Calculated properties

We ran GGA-PBE on a (110) film of Pd (about 8 Å thick, with Cu for the outermost Pd) and found that its ⟨d_NN⟩ is 2.578 angstrom, its thickness t measured between outermost atomic centres is 6.468 angstrom and its distance from a substituted site to the nearest host atom in the film is 2.551 angstrom.
We ran GGA-PBE on the (111) facet of B32 ZnLi (d_slab = 14.2 Å) and found that its ⟨d_NN⟩ is 2.628 angstrom, its slab thickness between the outermost nuclei is 13.44 angstrom and its minimum atomic pair distance r_min is 2.572 angstrom.
When the (001) facet of CdAg2 [Immm] (d_slab = 9.0 Å) is calculated with GGA-PBE, the ⟨d_NN⟩ is 2.886 angstrom, the slab thickness between the outermost nuclei is 7.283 angstrom and the minimum atomic pair distance r_min is 2.880 angstrom.
We ran r²SCAN on the (110) facet of fluorite-type In2Au (d_slab = 11.6 Å) and found that its ⟨d_NN⟩ is 2.827 angstrom, its slab thickness between the outermost nuclei is 9.640 angstrom and its minimum atomic pair distance r_min is 2.781 angstrom.
When a 2D sheet of CrTiBr3Cl3 is calculated with GGA-PBEsol, the ⟨d_NN⟩ is 2.384 angstrom, the thickness t measured between outermost atomic centres is 3.014 angstrom, the lattice parameter along the a axis is 6.179 angstrom, the b is 6.188 angstrom, the mean separation ⟨d⟩ between chlorine and its 2 closest neighbors is 2.364 angstrom and the mean separation ⟨d⟩ between bromine and its 2 closest neighbors is 2.530 angstrom.
We ran LDA on the (100) surface of TaTiSi2 [Cmmm] (10.5 Å film) and found that its ⟨d_NN⟩ is 2.542 angstrom, its slab thickness between the outermost nuclei is 8.886 angstrom and its minimum atomic pair distance r_min is 2.498 angstrom.
We ran GGA-PBE on the (10-10) facet of hcp elemental iron (d_slab = 17.0 Å) (remark: doubtful) and found that its ⟨d_NN⟩ is 2.391 angstrom, its slab thickness between the outermost nuclei is 15.41 angstrom and its minimum atomic pair distance r_min is 2.364 angstrom.
When the (001) facet of ruthenarsenite (ruthenium monoarsenide) (d_slab = 9.5 Å) is calculated with r²SCAN, the ⟨d_NN⟩ is 2.446 angstrom, the slab thickness between the outermost nuclei is 8.631 angstrom and the minimum atomic pair distance r_min is 2.411 angstrom.
When the (11-20) facet of TaZrC2 [R-3m] (d_slab = 6.4 Å) is calculated with GGA-PBEsol, the ⟨d_NN⟩ is 2.118 angstrom, the slab thickness between the outermost nuclei is 4.740 angstrom and the minimum atomic pair distance r_min is 2.044 angstrom.
We ran GGA-PBEsol on the (110) surface of Fe2PtPd [Pmmm] (8.7 Å film) and found that its ⟨d_NN⟩ is 2.596 angstrom, its slab thickness between the outermost nuclei is 6.512 angstrom and its minimum atomic pair distance r_min is 2.586 angstrom.
When the (100) surface of MnGaSn [P4/nmm] (6.1 Å film) is calculated with LDA, the ⟨d_NN⟩ is 2.521 angstrom, the slab thickness between the outermost nuclei is 4.572 angstrom and the minimum atomic pair distance r_min is 2.417 angstrom.
When a sheet of HfSSe [P3m1] (3 layers) is calculated with PBE+D3(BJ), the ⟨d_NN⟩ is 2.585 angstrom, the thickness t measured between outermost atomic centres is 14.92 angstrom and the avg. interlayer spacing is 5.941 angstrom.